First-principles data

## TiCr2 in Fd-3m, As substituting for Cr, 1 in 16
HSE06 results
substitutional energy: -2.51 eV